Computed values

PBEsol run on cubic Ce3CoSn (space group Pm-3m) finished: formation energy = -0.29 eV/atom
r²SCAN run on cubic ZrNbAl4 (space group F-43m) finished: formation energy = -0.48 eV/atom
PET-OMat-S (machine-learned potential) run on tetragonal TaPd2Cu (space group I4/mmm) finished: formation energy = -0.32 eV/atom
SOGGA11 run on trigonal HfMoSi2C4 (space group P3m1) finished: formation energy = -0.10 eV/atom